HSE06-D3//r²SCAN+rVV10 predicts that NH3 adsorbed on amorphous SiO2 with 4.1 F per nm² (coverage 0.69 per nm², intact) (remark: not checked against measurements; one small patch, and a learned potential made the glass; the surface is metastable, as it has a lower form) has a binding energy to the surface (negative if bound) of -0.58 eV.